| Crystal | System | Method | Remark | Result |
|---|---|---|---|---|
| bare Ru(0001) surface | bis(ethylcyclopentadienyl)ruthenium adsorbed on a full inhibitor layer of (tert-butyl)(dimethylamino)dimethylsilane (bound by SiMe2(tBu)(NMe2) → SiC8H20N* + ½ H2; 1.9 per nm²), in-plane cell area 1.57 nm² | transition-state theory on optB88-vdW//r2SCAN+rVV10 | not checked against measurements; with estimated vibrations | Arrhenius activation energy for molecular desorption (250 °C) 0.94 eV; base-10 logarithm of the rate constant for desorption of the intact molecule in s⁻¹ at 150 °C 7.0; base-10 logarithm of the rate constant for desorption of the intact molecule in s⁻¹ at 250 °C 9.2; base-10 logarithm of the rate constant for desorption of the intact molecule in s⁻¹ at 350 °C 10.6 |
| amorphous MoO3 with 4.1 OH per nm² (a model of molybdenum's native oxide), carrying the product of Mo(cht)(CO)3 → Mo(cht)(CO)2* + CO | H2 adsorbed, 1.46 nm² cell | transition-state theory on HSE06-D3(BJ)//r2SCAN+rVV10 | not checked against measurements; one patch of a glass that a learned potential made; the precursor's own reaction is doubtful; the reference surface relaxed to a lower form | Arrhenius activation energy for molecular desorption (250 °C) 0.22 eV; base-10 logarithm of the rate constant for desorption of the intact molecule in s⁻¹ at 150 °C 10.1; base-10 logarithm of the rate constant for desorption of the intact molecule in s⁻¹ at 250 °C 10.6; base-10 logarithm of the rate constant for desorption of the intact molecule in s⁻¹ at 350 °C 11.0; base-10 logarithm of the rate constant for desorption of the intact molecule in s⁻¹ at 450 °C 11.2 |
| a-Al₂O₃ with an OH site density of 7.2 sites/nm² | bis(acetylacetonato)dioxomolybdenum adsorbed on a full inhibitor layer of bis(dimethylamino)dimethylsilane (bound by SiMe2(NMe2)2 + H* → SiC4H12N* + C2H7N; 1.8 per nm²), less one molecule per cell,, in-plane cell area 1.11 nm² | transition-state theory on optB88-vdW//r2SCAN+rVV10 | not checked against measurements; crowded by its periodic images; one patch of a glass that a learned potential made; the slab has a lower form; with estimated vibrations | Arrhenius activation energy for molecular desorption (250 °C) 2.13 eV; base-10 logarithm of the rate constant for desorption of the intact molecule in s⁻¹ at 150 °C -3.8; base-10 logarithm of the rate constant for desorption of the intact molecule in s⁻¹ at 250 °C 1.0; base-10 logarithm of the rate constant for desorption of the intact molecule in s⁻¹ at 350 °C 4.3 |
| a-SiO₂ with an OH site density of 4.1 sites/nm² | tris(methylcyclopentadienyl)yttrium adsorbed on a full inhibitor layer of (dimethylamino)trimethylsilane (bound by SiMe3(NMe2) + H* → SiC3H9* + C2H7N; 2.8 per nm²), less one molecule per cell,, in-plane cell area 1.45 nm² | transition-state theory on rev-vdW-DF2//r2SCAN+rVV10 | not checked against measurements; one patch of a glass that a learned potential made; the slab has a lower form; with estimated vibrations | Arrhenius activation energy for molecular desorption (250 °C) 0.75 eV; base-10 logarithm of the rate constant for desorption of the intact molecule in s⁻¹ at 150 °C 9.3; base-10 logarithm of the rate constant for desorption of the intact molecule in s⁻¹ at 250 °C 11.0; base-10 logarithm of the rate constant for desorption of the intact molecule in s⁻¹ at 350 °C 12.2 |
| bare W(110) surface | tris(cyclopentadienyl)lanthanum adsorbed on a full inhibitor layer of aniline (bound by aniline → C6H6N* + ½ H2; 2.7 per nm²), less one molecule per cell,, in-plane cell area 1.48 nm² | transition-state theory on optB88-vdW//r2SCAN+rVV10 | not checked against measurements; with estimated vibrations | Arrhenius activation energy for molecular desorption (250 °C) 1.75 eV; base-10 logarithm of the rate constant for desorption of the intact molecule in s⁻¹ at 150 °C -1.3; base-10 logarithm of the rate constant for desorption of the intact molecule in s⁻¹ at 250 °C 2.7; base-10 logarithm of the rate constant for desorption of the intact molecule in s⁻¹ at 350 °C 5.4 |
| bare Mo(110) | (cyclopentadienyl)indium adsorbed on a full inhibitor layer of aniline (bound by aniline → C6H6N* + ½ H2; 2.6 per nm²), 1.54 nm² cell | transition-state theory on optB88-vdW//r2SCAN+rVV10 | not checked against measurements; with estimated vibrations | Arrhenius activation energy for molecular desorption (250 °C) 0.52 eV; base-10 logarithm of the rate constant for desorption of the intact molecule in s⁻¹ at 150 °C 9.9; base-10 logarithm of the rate constant for desorption of the intact molecule in s⁻¹ at 250 °C 11.1; base-10 logarithm of the rate constant for desorption of the intact molecule in s⁻¹ at 350 °C 11.9 |
| Co(0001)-(1×1)-H with H in fcc sites | MoO2Cl2 adsorbed, in-plane cell area 0.84 nm² | transition-state theory on r2SCAN+rVV10 | not checked against measurements; another reaction may be faster | Arrhenius activation energy for molecular desorption (250 °C) 0.35 eV; lg(A/s⁻¹) for desorption of the undissociated molecule, T = 250 °C 16.2; base-10 logarithm of the rate constant for desorption of the intact molecule in s⁻¹ at 150 °C 12.0; base-10 logarithm of the rate constant for desorption of the intact molecule in s⁻¹ at 250 °C 12.8 |
| TiN(111) with the next layer's N sites all occupied by O, H on one in three O, and the product of MoO₂Br₂ reacting at O-H* to give O-MoO₂Br* and HBr | H2 adsorbed, in-plane cell area 0.93 nm² | transition-state theory on optB88-vdW//r2SCAN+rVV10 | not checked against measurements; the reference surface relaxed to a lower form | Arrhenius activation energy for molecular desorption (250 °C) 0.01 eV; base-10 logarithm of the rate constant for desorption of the intact molecule in s⁻¹ at 150 °C 11.9; base-10 logarithm of the rate constant for desorption of the intact molecule in s⁻¹ at 250 °C 11.9; base-10 logarithm of the rate constant for desorption of the intact molecule in s⁻¹ at 350 °C 11.9; base-10 logarithm of the rate constant for desorption of the intact molecule in s⁻¹ at 450 °C 11.9 |
| clean distorted cubic-phase TaN(100) | bis(dimethylamino)dimethylsilane adsorbed, in-plane cell area 1.54 nm² | transition-state theory on optB88-vdW//r2SCAN+rVV10 | not checked against measurements; a structure isn't fully relaxed; its electronic state is in doubt; the ideal slab's distortion is peculiar to this cell | Arrhenius activation energy for molecular desorption (250 °C) 2.13 eV; base-10 logarithm of the rate constant for desorption of the intact molecule in s⁻¹ at 150 °C -3.3; base-10 logarithm of the rate constant for desorption of the intact molecule in s⁻¹ at 250 °C 1.6; base-10 logarithm of the rate constant for desorption of the intact molecule in s⁻¹ at 350 °C 4.9; base-10 logarithm of the rate constant for desorption of the intact molecule in s⁻¹ at 450 °C 7.2 |
| a-HfO₂ with an OH site density of 6.7 sites/nm² | tetrakis(dimethylamido)hafnium adsorbed on a full inhibitor layer of 1-hexyne (bound by BuCCH + OH* → C6H9* + H2O; 5.0 per nm²), less one molecule per cell,, in-plane cell area 1.19 nm² | transition-state theory on ωB97M-V//r2SCAN+rVV10 | not checked against measurements; one patch of a glass that a learned potential made; with estimated vibrations | Arrhenius activation energy for molecular desorption (250 °C) 0.89 eV; base-10 logarithm of the rate constant for desorption of the intact molecule in s⁻¹ at 150 °C 8.5; base-10 logarithm of the rate constant for desorption of the intact molecule in s⁻¹ at 250 °C 10.5; base-10 logarithm of the rate constant for desorption of the intact molecule in s⁻¹ at 350 °C 11.9 |
| hydroxylated hexagonal La2O3(0001), with 10.0 OH per nm² | MoO2Cl2 adsorbed, 1.20 nm² cell | transition-state theory on HSE06-D3(BJ)//r2SCAN+rVV10 | not checked against measurements; includes a surface proton's move; the slab has a lower form; the surface has many forms, and lower ones may exist | Arrhenius activation energy for molecular desorption (250 °C) 3.20 eV; base-10 logarithm of the rate constant for desorption of the intact molecule in s⁻¹ at 150 °C -19.2; base-10 logarithm of the rate constant for desorption of the intact molecule in s⁻¹ at 250 °C -11.9; base-10 logarithm of the rate constant for desorption of the intact molecule in s⁻¹ at 350 °C -7.0; base-10 logarithm of the rate constant for desorption of the intact molecule in s⁻¹ at 450 °C -3.4 |
| amorphous WO3 with 4.1 OH per nm² (a model of tungsten's native oxide), carrying the product of Mo(PhEt)2 → Mo(PhEt)* + PhEt | H2 adsorbed, in-plane cell area 1.46 nm² | transition-state theory on HSE06-D3(BJ)//r2SCAN+rVV10 | not checked against measurements; one patch of a glass that a learned potential made; the precursor's own reaction is doubtful | Arrhenius activation energy for molecular desorption (250 °C) 0.04 eV; base-10 logarithm of the rate constant for desorption of the intact molecule in s⁻¹ at 150 °C 12.7; base-10 logarithm of the rate constant for desorption of the intact molecule in s⁻¹ at 250 °C 12.8; base-10 logarithm of the rate constant for desorption of the intact molecule in s⁻¹ at 350 °C 12.8; base-10 logarithm of the rate constant for desorption of the intact molecule in s⁻¹ at 450 °C 12.8 |